Mo₂V₃ [R3̄m], at 12 GPa
functional: r²SCAN
mean atomic volume: 13 Å³/atom

Ba2LaRuO6 [P-1]
functional: WC
remark: not the ground state; doubtful: it includes the strain energy of another functional's geometry
enthalpy of formation: -2.5 eV per atom

HfLaSbO₆ [P312]
functional: PBEsol
remark: doubtful: two programs disagree under PBEsol
hole effective mass m_h* harmonically averaged over directions: 6.223 m_0

Ga₃CuCa [F222]
functional: r²SCAN
mean atomic volume: 18 Å³/atom

MoNb₂ [I4/mmm]
functional: vdW-DF-cx
DOS near E_F (about ±0.2 eV): 0.888 states/eV per atom
average v_F: 5.427 10⁵ m/s

AlBP2 [R3m], +1.2% shear strain between [1-100] and [0001]
functional: LDA
strain energy E_s: 0.433 meV/atom
shear stress τ: 0.741 GPa

BiNa₂LiCl₆ [R3]
functional: PBEsol
stiffness matrix element C33: 32.65 GPa
stiffness matrix element C44: 8.82 GPa
Poisson's ratio (Hill): 0.341
longitudinal wave speed c_L in a polycrystal: 3.313 km/s
shear sound speed (polycrystalline): 1.629 km/s
Debye temperature Θ_D from the average sound velocity: 186.7 K

CuBa₂O₃ [Immm], (001) plane strained biaxially by +1.5%
functional: MACE-MPA-0 (machine-learned potential)
mean atomic volume: 18 Å³/atom